clean (110) surface of molybdenum in comparison with amorphous HfO2 bearing 6.7 OH per square nanometer, initial uptake of MoCl5 after the inhibitor pyridine (100 Pa; a full layer wherever it stays), precursor gas at 10 Pa; transition-state theory on optB88-vdW//r²SCAN+rVV10 (no better than guessing on published processes) (remark: r2SCAN+rVV10 missed its lab check on sticking probabilities; first steps on ideal surfaces, not a film's selectivity; one patch of a glass that a learned potential made; the limits are for a further step that takes 1 s or no time; this approach missed its lab check on selectivity; uptake on HfO2 may be too high; uptake on Mo(110) may be too high); lower bound on log10 of the ratio of uptake rates, Mo(110) to HfO2, at 400 °C: -6.7; lower bound on log10 of the ratio of uptake rates, Mo(110) to HfO2, at 550 °C: -8.7; orders of magnitude by which uptake on Mo(110) is faster than on HfO2 at 400 °C, upper limit: 0.0; orders of magnitude by which uptake on Mo(110) is faster than on HfO2 at 550 °C, upper limit: 0.0